{"formula": "amorphous Ga2O3", "case": "O atom (bonded to 3 Ga; 3.68 Å from the defect) at interstitial H (charge -1; as a hydroxyl; nearest metals Ga at 2.4 Å, Ga at 2.4 Å, Ga at 2.5 Å, Ga at 3.0 Å and Ga at 3.2 Å)", "xc": "r2SCAN meta-GGA", "remark": "such values missed their lab check; a learned potential made the glass; metals trap two of the electrons", "¹⁷O quadrupole coupling C_Q (eQV_zz/h) [MHz]": 4.70, "asymmetry parameter of the nuclear quadrupole interaction": 0.61}
{"formula": "4-atom Ni nanocluster on the clean (10-10) face of wurtzite-type ZnO", "case": "lowest form found, unreacted with the surface", "xc": "HSE06+D3(BJ)//r2SCAN+rVV10", "remark": "the same calculation in r2SCAN+rVV10 missed its lab check; the intact adatom is only metastable; the flat form isn't level", "binding energy per atom relative to isolated adatoms (positive = bound) [eV]": 0.54}
{"formula": "(101) face of alpha-cristobalite SiO2 carrying 4.9 hydroxyls per square nanometre as single silanols", "case": "Co atom (in CoHS; bonded to S, and to 2 O of the surface) of the adsorbed product of the step O-Co(C5H5)* + H2S → O-Co(SH)* + CpH (earlier: CoCp2 binds at O-H and loses Cp as CpH), coverage 0.61 per nm²", "xc": "PBEsol ΔSCF on r2SCAN+rVV10 geometries", "remark": "its lab check passed, but had no case like this; its calibration, in a metal, may not carry over; the product may have lower forms; less sure, as electrons probably drifted into a level that the hole pulls down; about the mean of a spin-split line; functionals disagree widely; less sure for a transition metal in a compound", "binding energy Eb of the cobalt 2p3/2 level with respect to the vacuum level of the surface without adsorbates (calibrated to one measured line) [eV]": 786.32}
{"formula": "cubic diamond (carbon)", "case": "complex of a substitutional boron dopant and a substitutional beryllium dopant, charge 0, spin 1/2, about Cs symmetry, nucleus: B with 3 C at 1.53 to 1.54 Å and 1 Be at 2.03 Å, part of the defect, 2.82 Å from the atom with the most spin", "xc": "HSE06 hybrid DFT", "remark": "probably depends on the cell's size", "¹¹B quadrupolar coupling constant CQ [MHz]": 5.09, "nuclear quadrupole coupling asymmetry η": 0.04, "spin density integrated over the atom's Voronoi cell [electrons]": -0.002, "atomic p spin population ρp (PAW sphere) [electrons]": 0.002}
{"formula": "silicon (Si)", "case": "complex of a substitutional boron dopant and a substitutional gallium dopant, net spin 0 μB at charge 0 and 1 μB at charge -1", "xc": "HSE06 hybrid DFT", "remark": "the spin is unsure", "(0/−) charge transition level above the VBM [eV]": 0.23, "(0/−) charge transition level below the CBM [eV]": 0.91}
{"formula": "HZO (HfZrO4)", "sg": "Pc, No. 7", "case": "complex of a substitutional titanium impurity at the hafnium site and the hydrogen interstitial, polar orthorhombic phase, Hf and Zr in alternate (001) planes, charge -3, spin 1, about C1 symmetry, nucleus: Zr with 7 O at 2.07 to 2.34 Å, 3.4 Å from the atom with the most spin", "xc": "DD-PBE0 on HSE06 geometries", "remark": "hardly checked against measurements for such a metal; the isotropic part lacks core polarization", "b(⁹¹Zr) (axial hf coupling, A∥ = a + 2b) [MHz]": -0.28}
{"formula": "niobium disilicide (NbSi2)", "sg": "P6_222, No. 180", "case": "substitutional potassium impurity at the silicon site", "xc": "optB86b-vdW on r2SCAN geometries", "remark": "not checked against measurements", "K impurity formation energy, referenced to bulk K and bulk Si [eV]": 5.89}
{"formula": "In-Ga-Zn oxide (amorphous, 3:1:1 metal atomic ratio)", "case": "O atom (bonded to 2 In and 1 Zn; to 3 In and 1 Zn without the defect; 3.88 Å from the defect) at interstitial H (charge +1; as a hydroxyl; nearest metals Zn at 2.4 Å, Zn at 2.4 Å, In at 2.7 Å, In at 2.9 Å and Ga at 3.0 Å)", "xc": "r2SCAN meta-GGA", "remark": "not checked against measurements; a learned potential made the glass; without the cell's charged background, about 0.2 eV higher per unit of positive charge; with the core hole its sign may differ", "O 1s BE shift (initial state only) vs. mean O BE of the defect-free film [eV]": -0.31, "initial-state contribution to the O 1s binding energy shift, referenced to the same atom with no defect present [eV]": -0.10}
{"formula": "Si-C bond-breaking step in wet etching of low-k SiCOH (modeled by the Si(OH)3-CH3 cluster) by aqueous OH⁻", "case": "4 further explicit waters, etchant at 1 mol/L, associative path", "xc": "PBE0-D3(BJ)/SMD//B3LYP-D4", "remark": "this method missed its lab check; the change with temperature is unreliable; B3LYP-D4 and ωB97M-V disagree, so the saddle may be misplaced", "lg(k/s⁻¹) per bond from Eyring theory at 80 °C and c(etchant) = 1 mol/L": -7.6}
{"formula": "reaction Si2H6* + F* → SiH3SiH2* + HF* on Si-terminated MnP-type RhSi(011) (axes b < a < c) precovered with 10.1 F per nm²", "case": "1.58 nm² cell", "xc": "RPBE//rev-vdW-DF2", "remark": "the layer has a lower arrangement that the search missed; the barrier may be too high, as the path starts above the reactants' lowest state; the surface itself rearranges; the layer rearranges into a lower form than its reference; may include a further rebuilding of the surface; a lower path, on which other bonds change too, may exist; the clean surface was searched harder than the layer; the clean surface's value is doubtful", "transition-state destabilization relative to the clean surface, both energies referenced to the gas (positive = less stable) [eV]": 2.63}
{"formula": "Si-rich a-SiN:H with 13 at.% H (Si52N56H16 model)", "case": "reaction Si-Si + H2 → Si-H + H-Si of one molecule with one Si-Si bond, at one 2.37 Å bond picked as typical, with the attacked Si bonded to 1 H, 2 N and 1 Si, and the leaving Si to 2 N and 2 Si at angles of 105°, 115° and 124° to the bond", "xc": "PBE0-D3(BJ) on r2SCAN+rVV10 geometries", "remark": "the same calculation in r2SCAN+rVV10 missed its lab check on reaction energies; the glass is a bond-switching model", "ΔrE relative to the infinitely separated molecule and glass, negative if exoergic [eV]": -0.32}
{"formula": "single Mo adatom on Ge-substituted Ta(110) (Ge in 1/4 of the top layer)", "xc": "DFT (PBEsol)", "remark": "not checked against measurements; the adatom is metastable, as it's lower once it enters or rearranges the surface; it may sink or react before it hops; the clean slab's structure differs between functionals; the added element's arrangement is assumed", "exchange diffusion barrier with a surface atom [eV]": 0.611}
{"formula": "rutile SnO2", "sg": "P42/mnm", "case": "Ga on Sn's site next to N on O's site, charge -1, spin 1/2, about C2v symmetry, nucleus: N with 1 Ga at 2.03 Å and 2 Sn at 2.11 Å, part of the defect and with the most spin", "xc": "HSE06 hybrid DFT", "atomic p spin population ρp (PAW sphere) [electrons]": 0.591}
{"formula": "monoclinic zirconia", "case": "complex of a substitutional carbon impurity at the oxygen site and a substitutional fluorine impurity at the oxygen site, charge 0, spin 1/2, on the O site with 4 Zr at a mean 2.21 Å and the O site with 3 Zr at a mean 2.09 Å, about C1 symmetry, nucleus: Zr with 6 O at 2.07 to 2.33 Å and 1 C at 2.20 Å, 2.2 Å from the atom with the most spin", "xc": "DD-PBE0 on HSE06 geometries", "remark": "this charge is never the stable one; the sign means little, as η is near 1", "e²qQ/h (⁹¹Zr) [MHz]": -31.5}
{"formula": "B3-type ZnO:In with cation-site occupancies of 12.5% In and 6.25% compensating vacancies", "case": "stress-free, one quasi-random Zn39In6O48 cell", "xc": "DFT (PBEsol)", "remark": "not checked against measurements", "energy above the wurtzite phase [meV per formula unit]": 23.3}
{"formula": "a-HfO2 with OH at 6.7 per nm², then chlorine-substituted (Cl for OH, 1.7 per nm²)", "case": "recoil ejection of HfCl from the surface, kick along the outward normal to the group HfCl as a whole with ligands that it shared with its neighbours, which has 6 Hf-O and 1 Cl-Hf bonds to the surface and whose Hf lies 3.57 Å below the highest atom, 1.19 nm² cell at 0 K, one trajectory after a recoil of 13.71 eV, the departing fragment being the kicked atoms with any ligands that hung on them, less any that have broken away", "xc": "r2SCAN molecular dynamics", "remark": "may be off, as the trajectory didn't conserve energy well; a learned potential made the glass", "E⊥ of the departing fragment at 190.18 fs [eV]": 1.44, "E⊥ of the departing fragment at 238.18 fs [eV]": 0.98, "E⊥ of the departing fragment at 293.65 fs [eV]": 0.70, "E⊥ of the departing fragment at 350.63 fs [eV]": 0.82, "E⊥ of the departing fragment at 409.58 fs [eV]": 0.75}
{"formula": "hydrogen-doped TiO2 in the anatase (I41/amd) structure (H on 0.781% of O sites, 4.6×10²⁰ H atoms per cm³)", "case": "periodic array of neutral dopants, at the undoped r2SCAN lattice, no spin-orbit coupling", "xc": "r2SCAN meta-GGA", "remark": "the same calculation in HSE06 missed its lab check", "electron optical mass parallel to c for the rigid-band host at equal carrier concentration [m_e]": 5.09, "optical effective mass for E ⊥ c (pure host, rigid bands, equal electron count) [m_e]": 0.541}
{"formula": "β-Si3N4(0001) covered with NH2 (6.0 nm⁻²) and NH (6.0 nm⁻²)", "case": "band of the bend of CH bonded to two C and Ru (the 4th highest in wavenumber of 4 such; 5 modes per cell) at the reacting site after the step N-H* + RuCp2 → N-Ru(C5H5)* + CpH, 1.5 nm² cell", "xc": "r2SCAN+rVV10", "remark": "such values missed their lab check in r2SCAN+rVV10; the product may have lower forms", "ω_harm (intensity-weighted mean) [1/cm]": 856, "harmonic band position after H → D exchange [1/cm]": 657}
{"formula": "bare TiO2(110) in the rutile structure", "case": "ordered monolayer of the thiol C11H22S (R-SH → RS* + H*, R = undec-10-enyl, H* on a surface anion), 3.49 molecules per nm², 2 per cell", "xc": "BEEF-vdW on rev-vdW-DF2 geometries", "remark": "this kind of calculation missed its lab check; sensitive to the slab's thickness; such changes were mostly too negative; protons moved, so the layer isn't quite the equation's product", "Φ_coated − Φ_uncoated (step in E_vac at zero band bending) [eV]": -0.96}
{"formula": "magnesium oxide (MgO)", "case": "substitutional sulfur impurity at the oxygen site, charge +3, spin 1/2, about C1 symmetry, nucleus: O with 6 Mg at 2.10 to 2.17 Å, 2.84 Å from the atom with the most spin", "xc": "HSE06 hybrid DFT", "remark": "this charge is never the stable one", "atomic p spin population ρp (PAW sphere) [electrons]": 0.074}
{"formula": "Al3O3N in non-crystalline form", "case": "reaction Al-N + HCl → Al-Cl + H-N of one molecule with one Al-N bond, at one 1.84 Å bond picked as typical, with the attacked Al bonded to 1 O and 3 N, and the leaving N to 4 Al at angles of 102°, 107° and 118° to the bond", "xc": "r2SCAN+rVV10", "remark": "a learned potential made the glass", "calculated HOMO–LUMO gap at Γ of the initial molecule-free cell [eV]": 3.63}
{"formula": "gaseous NHCl2", "case": "name: dichloroamine", "xc": "binary-encounter-Bethe (BEB) theory on G0W0 levels//ωB97X-D3(BJ)", "remark": "not checked against measurements", "total ionization cross section at an incident electron energy of 100 eV [Å²]": 8.72, "total ionization cross section at an incident electron energy of 200 eV [Å²]": 6.85, "total ionization cross section at an incident electron energy of 500 eV [Å²]": 3.98, "total ionization cross section at an incident electron energy of 1000 eV [Å²]": 2.39}
{"formula": "bare Cu(110) substrate", "case": "ordered monolayer of the amine C10H6F17N (R-NH2 → RNH2*, R = 1H,1H,2H,2H-perfluorodecyl), 2.79 molecules per nm², 1 per cell", "xc": "r2SCAN+rVV10 on rev-vdW-DF2 geometries", "remark": "not checked against measurements", "substrate workfunction (WF) before SAM deposition [eV]": 4.55}
{"formula": "V_N near the Al2O3/Al0.25Ga0.75N(0001) interface", "case": "3.5 Å into the Al0.25Ga0.75N from interface 2, the N face, (000-1), of Al0.25Ga0.75N against Al2O3, at a site bonded to 4 Ga", "xc": "HSE06 hybrid DFT", "remark": "one site in one model; not converged with the cell's size; this method missed its lab check", "Fermi level position above the Al0.25Ga0.75N VBM where the stable charge state changes between +3 and +1 [eV]": 1.07, "(+3/+1) charge transition level below the CBM of Al0.25Ga0.75N [eV]": 2.65, "E(+3/+1) − EV, with EV of amorphous Al2O3 [eV]": 2.10, "(+3/+1) charge transition level below the CBM of amorphous Al2O3 [eV]": 3.33}
{"formula": "vanadium disilicide (VSi2)", "sg": "P6_222, No. 180", "case": "C40 structure", "experiment": "a = 4.57, c = 6.37 Å (C40)", "xc": "DFT (PBEsol)", "unit cell dimension a [Å]": 4.525, "c lattice constant [Å]": 6.324}
{"formula": "SiH3 on Si-terminated C54 TiSi2(111) with preadsorbed C6H6 (1.7 nm⁻²)", "case": "1.82 nm² cell", "xc": "RPBE//rev-vdW-DF2", "remark": "the same calculation in rev-vdW-DF2 missed its lab check on clean surfaces; the clean surface's cell may differ in width", "adsorption energy difference from the bare surface (positive if weaker) [eV]": 0.03}
{"formula": "N dangling bond plus added H (two Si back-bonds) near the Si3N4/Al0.25Ga0.75N polar-face interfaces", "case": "2.6 Å into the amorphous Si3N4 from interface 2, the N face, (000-1), of Al0.25Ga0.75N against Si3N4", "xc": "r2SCAN meta-GGA", "remark": "one site in one model; a lower structure may be missing; a form with H as a separate proton is probably lower; not checked against measurements", "binding energy Eb referenced to an isolated H atom, positive for a bound state, with the defect charge unchanged at 0 [eV]": 4.10, "energy cost of removing the bound H as a free atom with the Fermi energy at the valence band edge Ev of Al0.25Ga0.75N [eV]": 2.74}
{"formula": "adsorbate-free Ir(111)", "case": "band of the antisymmetric Si-C stretch of CH3 bonded to Si (mixed with the rock of CH3 bonded to Si; 2 modes per cell) at the reacting site before the step Cl* + SiMe3* → SiMe3Cl (earlier: SiMe3Cl dissociates at its bond to Cl), 1.0 nm² cell", "xc": "DFT (PBEsol)", "remark": "such values missed their lab check in r2SCAN+rVV10", "ω_harm (intensity-weighted mean) [1/cm]": 648}
{"formula": "polar orthorhombic (Pca21) Hf0.5Zr0.5O2 with La on 12.5% of the cation sites, Ti on 6.25% of the cation sites and compensating vacancies on 3.12% of the O sites", "case": "stress-free, one quasi-random Hf13Zr13La4Ti2O62 cell", "xc": "HSE06 hybrid DFT", "remark": "not checked against measurements", "calculated band gap Eg (counting any defect levels) [eV]": 4.49}
{"formula": "the transition state for diffusion of F into the Co/Si-terminated CoSi2(110) surface", "case": "the most weakly bound atom of an adsorbed layer of 4.9 F atoms/nm² (4 per cell), with the others left on the surface, between its most stable site up to 2.15 Å deep and that 2.15 to 4.3 Å deep", "xc": "rev-vdW-DF2", "magnitude of the largest host-atom displacement from all F in the simulation cell [Å]": 0.71, "lattice distortion energy of the host per cell, induced by all F atoms together [eV]": 3.12}
{"formula": "hexagonal lanthanum oxide", "sg": "P-3m1, No. 164", "case": "substitutional copper impurity at the lanthanum site, charge +1, spin 1/2, about C1 symmetry, nucleus: La with 7 O at 2.33 to 2.78 Å, 2.78 Å from the atom with the most spin", "xc": "r2SCAN on HSE06 geometries", "remark": "a lower, rearranged state exists; the isotropic part lacks core polarization", "A_iso(¹³⁹La) [MHz]": -13.2, "anisotropic HF constant b of ¹³⁹La (defined by A∥ = a + 2b) [MHz]": -1.19}
{"formula": "single F atom inserted into amorphous Al60Ti40", "case": "mean over cells, no tunneling", "xc": "PBEsol + harmonic transition-state theory on rescaled r2SCAN geometries and vibrations", "remark": "not checked against measurements; the chain of hops may not join up in DFT; for H in metallic glasses such barriers are mostly above the measured ones; a learned potential made the glass; may be off by several orders of magnitude", "diffusion coefficient at 25 °C as log₁₀(D/(m²/s))": -31.0, "diffusion coefficient at 100 °C as log₁₀(D/(m²/s))": -26.0, "diffusion coefficient at 400 °C as log₁₀(D/(m²/s))": -17.2}